formula, theory, remark, "ΔE_seg (reference: same defect in bulk IrAl, negative = segregation favored) [eV]"
diffusion of the substitutional Zn–V_Al complex along the [1-10]-axis Σ3 (111) symmetric tilt grain boundary of IrAl (CsCl type), DFT (r2SCAN), not checked against measurements, 2.06